Computed values

| compound | space group | system | theory | remark | result |
|---|---|---|---|---|---|
| silicon | - | O–S complex (Oᵢ–S_Si), charge 0, Cs symmetry, atom: the defect's O, with 2 Si as neighbours | r²SCAN | - | on-site force constant along the stiffest axis (all other atoms fixed) 40.4 eV/Å²; middle eigenvalue of the on-site force-constant matrix with all other atoms held fixed 5.30 eV/Å²; on-site IFC (softest axis, other atoms fixed) 1.98 eV/Å² |
| YZnAl | P63/mmc | r2SCAN structure | HSE06 + Boltzmann transport with a constant mean free path | the same calculation in r2SCAN missed its lab check | ordinary RH at 295 K (H ∥ a, low-field limit, negative if electron-like) 2.82 ×10⁻¹⁰ m³/C; RH (ordinary, B → 0, B ∥ c, T = 295 K, negative if electron-like) 1.31 ×10⁻¹⁰ m³/C; low-field ordinary Hall constant at 295 K, averaged over field directions (positive if hole-like) 2.31 ×10⁻¹⁰ m³/C |
| amorphous Ta₂O₅ with 4.7 OH/nm² | - | H2 adsorbed on a full inhibitor layer of butylphosphonic acid (bound by BuPO3H2 + OH* → PC4H10O3* + H2O; 4.7 per nm²), lateral cell area: 1.27 nm² | transition-state theory on optB88-vdW//r²SCAN+rVV10 | r2SCAN+rVV10 missed its lab check on layers' densities and losses; one patch of a glass that a learned potential made; the reference surface relaxed to a lower form; the slab has a lower form | activation energy for molecular desorption from the Arrhenius equation at 250 °C 0.11 eV; lg(k_des/s⁻¹), molecular desorption, T = 150 °C 12.1; lg(k_des/s⁻¹), molecular desorption, T = 250 °C 12.4; lg(k_des/s⁻¹), molecular desorption, T = 350 °C 12.5; lg(k_des/s⁻¹), molecular desorption, T = 450 °C 12.6 |
| gas-phase reaction AlMe2(dmp) → AlMe2 + dmp | - | dmp: 3-dimethylaminopropyl | r²SCAN-D4//PBE0-D3(BJ) | not checked against measurements | bond dissociation enthalpy, ΔH_298 401.2 kJ/mol |
| organosilicate glass (SiCOH) with CH3/Si = 1/3 (Si₃₀C₁₀O₅₅H₃₀ model) | - | reaction Si-CH3 + NH3 → Si-NH2 + CH4 of one molecule with one Si-CH3 bond, scission of one 1.83 Å bond chosen for its low-lying transition state, with 3 O and 1 C around the attacked silicon and 3 H and 1 Si around the leaving carbon, whose other bonds lie 110°, 111° and 112° from it | transition-state theory on r²SCAN+rVV10 | not checked against measurements; the glass is a bond-switching model; no tunnelling or back reaction | log10 of the frequency factor in s⁻¹ at 25 °C, zero-point term included 16.1; log₁₀ of the elementary-step rate constant in s⁻¹ once the molecule has reached the bond, at 400 °C 0.7; log10(r/s⁻¹) for the per-bond rate r at 400 °C and an equilibrium gas pressure of 1 bar -9.1; log10 of the frequency factor in s⁻¹ at 400 °C, zero-point term included 14.5; log₁₀ of the elementary-step rate constant in s⁻¹ once the molecule has reached the bond, at 900 °C 6.1; log10(r/s⁻¹) for the per-bond rate r at 900 °C and an equilibrium gas pressure of 1 bar -2.9 |
| the reaction CH3CH(CH)CH3* → CH3CH(C)CH3* + H* on Al/Co-terminated CoAl(110) | - | - | harmonic transition-state theory on RPBE//rev-vdW-DF2 | - | log10 of the rate constant of the forward reaction in s⁻¹ at 200 °C 12.9; log10 of the rate constant of the forward reaction in s⁻¹ at 300 °C 12.9; log10 of the rate constant of the forward reaction in s⁻¹ at 400 °C 12.9; log10 of the reverse rate coefficient in s⁻¹ per surface site at 300 °C, for unit coverages of the reacting species 6.1 |
| free pair of neutral lutetium and iridium atoms | - | screened-to-unscreened ratio of the internuclear potential, for the lowest state found | scalar-relativistic r²SCAN | not checked against measurements; lacks spin-orbit coupling, which matters here | screening function at an interatomic distance of 1.1 Å 0.00221; screening function at an interatomic distance of 1.2 Å 0.00144; screening function at an interatomic distance of 1.3 Å 0.000914; screening function at an interatomic distance of 1.4 Å 0.000557; screening function at an interatomic distance of 1.5 Å 0.000313; screening function at an interatomic distance of 1.6 Å 0.000147 |
| cation-deficient wurtzite AlN with 2.08% of cation sites vacant to compensate Ge on 6.25% of cation sites | - | single-domain, fully relaxed Al₄₄Ge₃N₄₈ supercell, one special quasi-random structure | r²SCAN | the same calculation in r2SCAN+rVV10 missed its lab check | piezoelectric charge constant d33 5.4 pm/V; piezoelectric charge constant d31 -2.3 pm/V; piezoelectric charge constant d15 -2.5 pm/V; thin-film piezoelectric coefficient d33,f along c, substrate-clamped 4.13 pm/V |
| amorphous SiO₂ with 4.1 OH/nm² | - | bis(ethylcyclopentadienyl)ruthenium adsorbed on a full inhibitor layer of HCOOH (bound by HCOOH + OH* → CHO2* + H2O; 4.1 per nm²), less one molecule per cell,, lateral cell area: 1.45 nm² | transition-state theory on ωB97M-V//r²SCAN+rVV10 | not checked against measurements; one patch of a glass that a learned potential made; the slab has a lower form; with estimated vibrations | activation energy for molecular desorption from the Arrhenius equation at 250 °C 0.84 eV; lg(k_des/s⁻¹), molecular desorption, T = 150 °C 8.2; lg(k_des/s⁻¹), molecular desorption, T = 250 °C 10.2; lg(k_des/s⁻¹), molecular desorption, T = 350 °C 11.5 |
| surface reaction HCN_ads → CN_ads + H_ads on single-crystal Ni(111) | - | - | harmonic transition-state theory on RPBE//rev-vdW-DF2 | - | log10 of the rate constant of the forward reaction in s⁻¹ at 200 °C 3.5; log10 of the rate constant of the forward reaction in s⁻¹ at 300 °C 5.4; log10 of the rate constant of the forward reaction in s⁻¹ at 400 °C 6.7; log10 of the reverse rate coefficient in s⁻¹ per surface site at 300 °C, for unit coverages of the reacting species 5.2; log10 of the probability of reaction per surface impingement from the gas at 300 °C -4.4 |
| the aqueous cleavage of the Sn-O bond of Sn(OH)3-OSn(OH)2CH3 (a cluster model of a tin-oxo resist) by HF | - | 3 further explicit waters, etchant at 1 mol/L, a path on which the metal first binds the new group | r²SCAN-D4/SMD//B3LYP-D4 | this method missed its lab check; the change with temperature is unreliable; rough, as its top isn't a saddle; the metal has fewer neighbors than in many solids, so may react far more easily than its film; the metal may hold too few waters; ωB97M-V's barriers on metals are below measured ones; forms with a further bridge, which can be much lower, were left out | common logarithm of the transition-state theory (TST) rate per bond per second in 1 molar etchant at 80 °C 7.2 |
| low-density amorphous InGaZnO₄ (4.75 g/cm³) | - | O atom (bonded to 2 In and 1 Zn at 1.91 to 2.07 Å), pristine, quenched model 4 | r²SCAN | such values missed their lab check; a learned potential made the glass; the sign means little, as η is near 1 | ¹⁷O QCC (C_Q) 5.61 MHz; ηQ 0.98 |
| 4-atom In cluster on TiN(111) capped by 1 ML O occupying the N sites of the following layer | - | best structure from the search, no reaction with the substrate | r²SCAN+rVV10 | this method missed its lab check; an idealized termination | −E_form per atom of the adsorbed cluster, relative to isolated adatoms (positive = stable) -0.24 eV; ΔE for detaching one adatom to infinite separation on the surface -0.42 eV; cohesive energy per atom of the adsorbed cluster, including its bonding to the surface, vs. free atoms (positive = bound) 2.52 eV; fragmentation energy, N → 2 + 2 atoms, both fragments adsorbed -0.48 eV |
| amorphous Ga-Zn-O with Ga:Zn = 5:1 | - | Zn atom (bonded to 4 O and 1 H; to 5 O without the defect; 1.93 Å from the defect) at an O vacancy holding one H (charge -1; as H on metal; the missing O was bonded to 2 Ga and 2 Zn; nearest metals Ga at 1.4 Å, Ga at 1.7 Å, Ga at 2.1 Å, Ga at 3.0 Å and Ga at 3.6 Å) | r²SCAN | not checked against measurements; a learned potential made the glass; metals trap two of the electrons, and in HSE06 such forms are almost never as stable as charge +1; without the cell's charged background, about 0.2 eV higher per unit of positive charge; with the core hole its sign may differ | initial-state chemical shift of the Zn 1s binding energy from its mean in the defect-free film -0.12 eV; initial-state ΔBE(Zn 1s) vs. the same atom without the defect -0.08 eV |
| wurtzite GaN | P63mc | Ge on Ga's site next to a vacancy of N, in its lowest form at each charge | DD-r²SCAN | the pair may not be bound; not checked against measurements | V_rel (q = +2, EF = VBM) 1.3 Å^3; defect relaxation volume in charge state +2 at EF = E_CBM 13.3 Å^3; slope of defect formation energy vs. (001) biaxial tensile strain, charge state +2, Fermi level at VBM -70 meV/%; minimum ∂E_form/∂ε over orientations, uniaxial tension along [100] with lateral relaxation, charge state +2, Fermi level at Ev -32 meV/%; upper limit over orientations of the formation energy vs. tensile strain slope, uniaxial stress along [100], charge +2, Fermi energy at the valence band edge -19 meV/% |
| clean (1̄11) face of HfO₂ in the monoclinic phase | - | O atom (bonded to C; 2.9 Å above the adsorbate-free surface's top heavy atom; one of 2 alike) of intact adsorbed Mo(CO)6, coverage = 0.76/nm2 | r²SCAN ΔSCF on r²SCAN+rVV10 geometries | not checked against measurements | core-level O 1s binding-energy shift (relative to O bonded to C in gaseous hexacarbonylmolybdenum) -1.53 eV; initial-state part of the O 1s shift (relative to O bonded to C in gaseous hexacarbonylmolybdenum) -0.51 eV; final-state (screening) part of the O 1s shift (relative to O bonded to C in gaseous hexacarbonylmolybdenum) -1.02 eV |
| zinc oxide | - | interstitial H (Hᵢ) diffusion, path: the lowest for long-range travel, charge +1 | r²SCAN | a rival form or path lies close; not checked against measurements | migration barrier at a hydrostatic volumetric strain of -1.5% 0.643 eV; migration barrier at a hydrostatic volumetric strain of +1.5% 0.785 eV; activation energy for migration under -2% biaxial strain in the (001) plane 0.739 eV; activation energy for migration under +2% biaxial strain in the (001) plane 0.700 eV; migration energy at -1% strain under uniaxial stress along [100], most favorable orientation 0.719 eV; migration energy at +1% strain under uniaxial stress along [100], most favorable orientation 0.713 eV |
| In-Ga-Zn oxide (amorphous, 1:2:1 metal atomic ratio) | - | O atom (bonded to 2 In and 1 Ga; 2.53 Å from the defect) at interstitial H (charge -1; as a hydroxyl; nearest metals In at 2.6 Å, Ga at 2.6 Å, In at 2.6 Å, Ga at 2.9 Å and Ga at 3.3 Å) | r²SCAN | not checked against measurements; a learned potential made the glass; metals trap two of the electrons, and in HSE06 such forms are almost never as stable as charge +1; includes a lasting rearrangement of the glass; without the cell's charged background, about 0.2 eV higher per unit of positive charge; with the core hole its sign may differ | initial-state chemical shift of the O 1s binding energy from its mean in the defect-free film -0.20 eV; initial-state ΔBE(O 1s) vs. the same atom without the defect 0.13 eV |
| reaction Al(EtCp)I* → Al(EtCp)* + I* on Al/Ni-terminated NiAl(110) | - | - | optB88-vdW//rev-vdW-DF2 | this method puts whole depositions too far uphill | reaction energy with each species adsorbed separately -0.42 eV |
| intermediate in the aqueous cleavage of the Si-C bond of SiF-CH2 at a corner of the cage Si4(CH2)6, whose other corners bear H (a cluster model of SiC) by F⁻ | - | 3 further explicit waters, etchant at 1 mol/L, associative path; at this point: adduct | B3LYP-D4/C-PCM | - | Si-C bond distance (bond to the leaving group) 1.893 Å |
| P21/c-ZrO₂ | - | εxx = εyy = +1% referred to the polar phase's (011) plane, this phase's own lowest-energy orientation | GGA-PBEsol | not checked against measurements | mean static dielectric constant at fixed strain 22.4; static permittivity normal to the film (at fixed strain, with its long axis in the film's plane and its twofold axis at about 45° to the film's normal) 24.8; ε∞ (mean) 5.38; smallest principal value of εr^S (static) 17.2; intermediate principal static dielectric constant at constant strain 24.8; largest principal static relative permittivity ε^S 25.1 |
| gas-phase ion-pair formation e⁻ + CoH(chd) → Co(chd)⁺ + H⁻ + e⁻ | - | chd: 1,3-cyclohexadiene | B2GP-PLYP-D3(BJ)//ωB97X-D3(BJ) | not checked against measurements; spin-contaminated | thermochemical onset at 0 K 7.74 eV |
| gaseous BH2(PH3) | - | name: dihydrido(phosphine)boron | ωB97X-D3(BJ) | - | vibrational zero-point energy 1.263 eV; lowest harmonic frequency 153 cm⁻¹; highest vibrational frequency in the harmonic approximation 2716 cm⁻¹ |
| In-Ga-Zn oxide (amorphous, 3:1:2 metal atomic ratio) | - | O atom (bonded to 1 Ga and 3 Zn; 3.32 Å from the defect) at an O vacancy (charge 0; the missing O was bonded to 1 In, 1 Ga and 2 Zn; nearest metals In at 1.4 Å, Zn at 1.8 Å, Zn at 2.6 Å, Ga at 3.0 Å and Ga at 3.6 Å) | HSE06 on r²SCAN geometries | such values missed their lab check; a learned potential made the glass | ¹⁷O QCC (C_Q) -2.57 MHz |